{"compound": "BiP6F3", "space_group": "P-1", "method": "r²SCAN+rVV10", "net spin moment [μ_B/atom]": 0.0}
{"compound": "BeMn2Si2O7", "space_group": "P-421m", "method": "r²SCAN+U+rVV10", "net spin moment [μ_B/atom]": 0.0}